First-principles data

Task: estimate the HSE06 on r²SCAN geometries result for an In atom (bonded to 6 O at 2.08 to 2.38 Å) in In$_2$O$_3$ with an amorphous structure (non-defective cell, melt-quench realization 6) (remark: such values missed their lab check, which had only other elements; a learned potential made the glass).
Answer: ¹¹⁵In C_Q -262 MHz

Task: estimate the r²SCAN result for Nb migration by the vacancy mechanism in W2C in P-31m (on W's site, paired with a vacancy of W).
Answer: Bader charge on Nb at the saddle point 1.36 e, magnetic moment of Nb at the transition state 0 μB, relaxation volume ΔV$_{rel}$ at the transition state 0.3 Å³ and minimum Nb-C distance at the transition state 2.12 angstrom

Task: estimate the transition-state theory on ωB97M-V//r²SCAN+rVV10 result for the reaction O-H* + O-TiF3* → (O)2TiF2* + HF (later ligand exchange; following O-H* + TiF4 → O-TiF3* + HF; the grafted Ti is bonded to one O and one OH of the surface) on anatase TiO$_2$(001) with a terminal hydroxyl coverage of 4.7 OH/nm² (1.28 nm² supercell) (remark: r2SCAN+rVV10 missed its lab check on barriers; the products lie above the transition state).
Answer: log10 k (k in s⁻¹) at 100 °C 4.5, log10 k (k in s⁻¹) at 200 °C 6.3, log10 k (k in s⁻¹) at 300 °C 7.5 and log10 k (k in s⁻¹) at 400 °C 8.3

Task: estimate the binary-encounter-Bethe (BEB) theory on G0W0 levels//ωB97X-D3(BJ) result for gaseous BMeCl (name: chloro(methyl)boron) (remark: not checked against measurements).
Answer: total ionization cross section at an incident electron energy of 10 eV 0.205 Å², total ionization cross section at an incident electron energy of 12 eV 0.430 Å², total ionization cross section at an incident electron energy of 15 eV 1.21 Å², total ionization cross section at an incident electron energy of 20 eV 3.29 Å², total ionization cross section at an incident electron energy of 30 eV 6.11 Å² and total ionization cross section at an incident electron energy of 50 eV 8.26 Å²

Q: What does HSE give for a pair made of substitutional Au and substitutional Ga in diamond cubic elemental silicon (charge +1, spin 1/2, about Cs symmetry, nucleus: Ga with 3 Si at 2.39 to 2.40 Å and 1 Au at 2.64 Å, part of the defect, 4.08 Å from the atom with the most spin) (remark: the isotropic part lacks core polarization)?
A: The Fermi contact term for ⁶⁹Ga is -29.3 MHz and the b(⁶⁹Ga) (axial hf term, A∥ = a + 2b) is 5.81 MHz.

Q: What does rev-vdW-DF2 give for the reaction Si3H8* → SiH3SiH2SiH2* + H* on Co/Si-terminated CoSi(100) precovered with 1.9 (Cp) per nm² (1.56 nm² cell) (remark: this method missed its lab check on clean surfaces' barriers)?
A: The transition-state energy relative to the gas-phase reactant is -2.85 eV.

Task: estimate the LAK on r²SCAN geometries result for a Ga atom (bonded to 4 O; 3.04 Å from the defect) at interstitial H (charge +1; as a hydroxyl; nearest metals Ga at 2.4 Å, In at 2.7 Å, Ga at 3.0 Å, Zn at 3.1 Å and Ga at 3.4 Å) in amorphous oxide with a metal composition of In:Ga:Zn = 1:4:1 (remark: such values missed their lab check; a learned potential made the glass).
Answer: ⁷¹Ga quadrupolar coupling constant C_Q -16.2 MHz

Task: estimate the HSE result for V_Ga near the interface of pseudomorphic Al$_{0.5}$Ga$_{0.5}$N on GaN(0001) (1.0-Å depth in Al$_{0.5}$Ga$_{0.5}$N relative to interface 2, where Al$_{0.5}$Ga$_{0.5}$N meets the (000-1) N-face of GaN, 4 bonds to N) (remark: one site in one model).
Answer: net magnetic moment (spin only) in charge state 0 3 μB, shortest N···N separation across the vacancy, charge state 0 3.46 angstrom and Hirshfeld spin on the main spin-bearing atom, N, q = 0 0.62 μB

Q: What does LAK on r²SCAN geometries give for an O atom (bonded to 3 In and 1 Ga; 3.71 Å from the defect) at an O vacancy with one H 2.8 Å away (charge -1; as H on metal; the missing O was bonded to 3 Ga; the metals nearest to the vacant site are Ga at 1.5 Å, Ga at 1.7 Å, Ga at 2.2 Å, Ga at 3.2 Å and Ga at 3.3 Å) in In-Ga-O in the amorphous phase (In:Ga at. ratio 1:5) (remark: such values missed their lab check; a learned potential made the glass; metals trap two of the electrons, and in HSE06 such forms are almost never as stable as charge +1)?
A: The ¹⁷O C_Q is 2.97 MHz.

Task: estimate the RPBE//rev-vdW-DF2 result for N$_2$H$_4$* → 2 NH$_2$* on CH$_2$CHCH$_2$-precovered Rh(211) (2.8 CH$_2$CHCH$_2$/nm²) (supercell area of 1.07 nm²) (remark: not checked against measurements).
Answer: ΔE of reaction with adsorbates at infinite separation -1.37 eV

Task: estimate the r²SCAN result for a pair made of Zn replacing Ga and Zn replacing Ga in wurtzite gallium(III) nitride in P6$_3$mc (ground-state configuration in each charge state) (remark: not checked against measurements).
Answer: (0/−1) level relative to the valence band maximum 0.29 eV, pressure dependence of the (0/-1) level above E$_V$, d(E$_T$ − E$_V$)/dP 3 meV/GPa and pressure coefficient of the (0/-1) transition level relative to the conduction band, as depth below the CBM 33 meV/GPa

Task: estimate the transition-state theory on r²SCAN+rVV10 result for the reaction Si-O + HCl → Si-Cl + H-O of one molecule with one Si-O bond in borosilicate glass (Si$_{30}$B$_8$O$_{72}$ model, Si:B = 15:4) (attack at the Si of one SiO4 unit, 1.62 Å bond taken as typical, leaving O shared by 2 Si with a bridging angle of 130°) (remark: not checked against measurements; the glass is a bond-switching model; the highest of 2 saddles; rough, as the saddle's unstable mode wasn't resolved; no tunnelling or back reaction).
Answer: pre-exponential factor including the ZPE term at 900 °C (log10 of the value in s⁻¹) 11.6

Q: What does TASK give for a Si vacancy near the interface of a HfO$_2$/SiO$_2$ stack on Si(001) (4-fold Si-coordinated site in Si, 7.2 Å away from interface 1, where the upper Si(001) face meets SiO$_2$) (remark: one site in one model; a nearby site is lower; a lower state of another sort isn't counted; the same calculation in HSE06 missed its lab check)?
A: The effective correlation energy U_eff at charge state +1 is 0.44 eV.

Task: estimate the detailed balance with unit sticking on r²SCAN+rVV10//rev-vdW-DF2 result for I atom adsorbed on the Pt(111) surface (remark: the same calculation in rev-vdW-DF2 missed its lab check on binding energies).
Answer: log10 of the desorption rate constant in s⁻¹ at 200 °C -19.9, log10 of the desorption rate constant in s⁻¹ at 300 °C -13.9 and log10 of the desorption rate constant in s⁻¹ at 400 °C -9.8

Task: estimate the DD-PBE0 on HSE06 geometries result for a pair made of La replacing Hf and Ti replacing Hf in hafnon (hafnium orthosilicate) (charge +1, spin 1, about C1 symmetry, nucleus: O with 1 Si at 1.66 Å and 2 Hf at 2.20 to 2.29 Å, 8.21 Å from the atom with the most spin) (remark: the sign means little, as η is near 1).
Answer: ¹⁷O nuclear quadrupole coupling e²Qq/h 4.32 MHz

Task: estimate the HSE result for Pd replacing La in C-type lanthanum(III) oxide (8a site, CN = 6 (O), d$_{avg}$ = 2.45 Å) (remark: less sure for a partly filled d or f shell; r2SCAN misplaces the host's 4f levels; a charge may not be stable; the host's gap may be too narrow).
Answer: (+1/0) level relative to the valence band maximum 1.92 eV, (+1/0) level's depth below the conduction band minimum 3.02 eV, (0/−1) level relative to the valence band maximum 1.94 eV and (0/−1) level's depth below the conduction band minimum 3.01 eV

Q: What does HISS give for a Ge vacancy near the interface of SiO2 on relaxed Si0.25Ge0.75(001) (3.3 Å into the Si0.25Ge0.75 from interface 2, at a site bonded to 3 Ge + 1 Si) (remark: one site in one model; a nearby site is lower; a lower state of another sort isn't counted; the same calculation in HSE06 missed its lab check)?
A: The effective correlation energy U_eff at charge state 0 is 0.22 eV, the effective correlation energy U_eff at charge state -1 is 0.76 eV and the effective correlation energy U_eff at charge state -2 is 0.43 eV.

Q: What does HSE06 on r²SCAN geometries give for an O atom (bonded to 2 In and 2 Zn at 1.90 to 2.23 Å) in amorphous oxide with a metal composition of In:Ga:Zn = 2:3:1 (non-defective cell, melt-quench realization 6) (remark: such values missed their lab check; a learned potential made the glass)?
A: The ¹⁷O C_Q is -1.86 MHz.

Task: estimate the HSE result for F on O's site next to S on O's site in α-quartz SiO2 in P3221 (in its lowest form at each charge) (remark: not checked against measurements).
Answer: lowest eigenvalue of the elastic dipole tensor in charge state -1, with the Fermi level at the VBM (positive for lattice expansion) -5.3 eV, median eigenvalue of P$_{ij}$ for q = -1 and E$_F$ = E$_v$ (positive = lattice expansion) 1.9 eV and largest elastic dipole eigenvalue at charge -1, Fermi energy at the valence-band maximum (positive if the lattice expands) 12.1 eV

Q: What does HSE give for a pair made of N replacing O and Zn replacing Sn in tetragonal rutile stannic oxide (charge -2, spin 1/2, about C2v symmetry, nucleus: O with 3 Sn at 2.03 to 2.08 Å, 3.23 Å from the atom with the most spin, mean of 2 alike)?
A: The a$_{iso}$(¹⁷O) is 2.72 MHz, the electron–nuclear dipolar coupling constant T for ¹⁷O (A∥ = A$_{iso}$ + 2T) is 0.29 MHz, the ¹⁷O nuclear quadrupole coupling e²Qq/h is 6.34 MHz, the asymmetry parameter of the electric-field-gradient (EFG) tensor is 0.12, the site spin magnetisation (Voronoi-cell integration) is -0.003 electrons and the p-orbital spin population in the atom's PAW sphere is -0.002 electrons.

Q: What does r²SCAN+rVV10 give for β-Si3N4(10-10) with 4.5 NH2 and 4.5 NH per nm², after adsorbing 3.0 HF per nm² (1.32 nm² cell)?
A: The highest occupied state of the slab's upper half relative to the vacuum level is -4.60 eV and the LUMO level of the upper half of the slab relative to vacuum is -0.61 eV.

Q: What does r²SCAN give for a C vacancy with added 3 H near the interface of SiO2 on the polar faces of 4H-SiC (3.8 Å deep in 4H-SiC, interface 1, Si-face (0001) 4H-SiC/SiO$_2$) (remark: one site in one model; a metastable level in HSE06; the same calculation in HSE06 missed its lab check)?
A: The E(+3/+2) − E$_V$ in terms of the 4H-SiC valence band edge is 0.55 eV.

Q: What does HISS give for N on O's site in MgO in Fm-3m (net spin 2 μB at charge +1 and 1 μB at charge 0)?
A: The ΔQ (+1/0) is 1.46 amu^½ Å and the maximum displacement of any atom between the q = +1 and q = 0 geometries is 0.12 angstrom.

Q: What does r²SCAN+rVV10 give for Re adatom on suspended single-layer 1H-MoS$_2$ with a single Nb_Mo substitution (at the saddle point for penetration through the sheet)?
A: The distance from the sheet's mid-plane is 0.37 angstrom, the Bader charge of Re is 0.62 e, the Hirshfeld magnetic moment of Re is 0.14 μB, the total magnetic moment is 0.0 μB, the r$_{min}$(Re–S) is 2.25 angstrom and the r$_{min}$(Re–Mo) is 2.39 angstrom.

Task: estimate the r²SCAN+rVV10 with HSE06 band edges result for an As interstitial in BiSbTe$_3$ in P2/m (ordered alloy, under the most favorable growth conditions for the defect, Δμ_As = 0 eV relative to the elemental phase) (remark: an unsure finite-size correction; a lower state may be missing; not checked against measurements).
Answer: defect formation energy of the +3 charge state for E$_F$ at the valence band edge 0.89 eV, defect formation energy of the +2 charge state for E$_F$ at the valence band edge 1.40 eV, defect formation energy of the +1 charge state for E$_F$ at the valence band edge 1.58 eV, defect formation energy of the 0 charge state for E$_F$ at the valence band edge 1.90 eV, defect formation energy of the -1 charge state for E$_F$ at the valence band edge 2.16 eV and defect formation energy of the -3 charge state for E$_F$ at the valence band edge 3.97 eV

Q: What does r²SCAN+rVV10 give for Al_Hf–V_O at the head-to-tail 90° (011) DW in o-HfO$_2$ (Pca21) (a twin that exchanges b and c, by the operation (a,c,b), charge +1, defect at (0.5, 0, 0.5) and (0.25, -0.25, 0.75) of the non-polar parent's cell, 3-fold O site, one defect per 74 Å² of wall) (remark: not checked against measurements; the periodic cell distorts the wall's potential step; the wall slides freely from some places; uncorrected for its images' field, which can attract the wall)?
A: The binding energy of the defect to the domain wall, positive for attraction is 0.487 eV.

Task: estimate the LAK on r²SCAN geometries result for an O atom (bonded to 2 In and 1 Ga; 2.90 Å from the defect) at interstitial H (charge -1; as H on metal; nearest metals In at 1.8 Å, In at 2.1 Å, Ga at 2.7 Å, In at 3.2 Å and Ga at 3.4 Å) in In-Ga-O in the amorphous phase (In:Ga at. ratio 1:1) (remark: such values missed their lab check; a learned potential made the glass; usually not the lowest form at this charge; includes a lasting rearrangement of the glass).
Answer: ¹⁷O C_Q 4.52 MHz

Q: What does ωB97M-V/SMD//B3LYP-D4 give for Ge–Si bond breaking mediated by two HF in the SiGe model compound Ge(SiH$_3$)(OH)$_2$-SiH$_3$ in water (1 M pre-complexed etchant, +3 explicit H2O, direct reaction, no adduct formed) (remark: this method missed its lab check)?
A: The electronic energy change on forming the reactant complex from the isolated reactants is -48.4 kJ mol⁻¹.

Task: estimate the r²SCAN with HSE06 band edges + a hydrogenic model with r²SCAN's band mass result for Be replacing Ga in zinc-blende gallium(III) phosphide in F-43m (under the most favourable growth conditions for the dopant, Δμ_Be = -0.23 eV and Δμ_Ga = -0.56 eV relative to the elemental phases) (remark: not checked against measurements).
Answer: defect formation energy of the 0 charge state for E$_F$ at the valence band edge 0.89 eV

Q: What does r²SCAN+rVV10 give for a surface Al atom (bonded to F and 3 N; 1.7 Å below the adsorbate-free surface's top heavy atom) beside reacted SiH2Cl2 (split into ClH2Si (on Al and F) and Cl (on Al)) on AlN(0001) with 3/4 ML of F (1 ML = one per top-layer Al atom) (surface concentration Γ = 1.00 nm⁻²) (remark: the slab has an unscreened polarization field; other products may be lower)?
A: The interatomic distance between bonded Al and F atoms is 1.65 angstrom, the min. Al-N bond distance is 1.91 angstrom and the d$_{max}$(Al–N) is 1.93 angstrom.

Q: What does r²SCAN on HSE06 geometries give for a pair made of In replacing Ga and a Ga-site vacancy in monoclinic gallia (charge -1, spin 1, on the Ga site with 4 O at a mean 1.84 Å and the Ga site with 6 O at a mean 2.00 Å, about Cs symmetry, nucleus: Ga with 6 O at 1.92 to 2.10 Å, 8.52 Å from the atom with the most spin, mean of 2 alike) (remark: the isotropic part lacks core polarization; in a test radical the isotropic part was over 25% off the all-electron value)?
A: The Fermi contact term for ⁶⁹Ga is -46.5 MHz and the b(⁶⁹Ga) (axial hf term, A∥ = a + 2b) is -0.23 MHz.

Task: estimate the rev-vdW-DF2 on r²SCAN+rVV10 geometries result for isolated Cd atom on free-standing monolayer h-BN with a tetravacancy (one N and its 3 neighbours removed) whose 6 rim sites are occupied by O (remark: not checked against measurements).
Answer: permeation barrier across the sheet, referenced to the landing site 1.89 eV